Simulation summary

When rhombohedral TaNb4N5 (space group R-3m, #166) (external pressure of 6 GPa) is calculated with PET-OMAD-S (machine-learned potential), the volume is 10.3 A^3/atom.

When cubic GeSe (space group F-43m, #216) is calculated with SCAN (remark: doubtful: it includes the strain energy of another functional's geometry), the ΔE relative to the B1 phase is 283.7 meV/atom.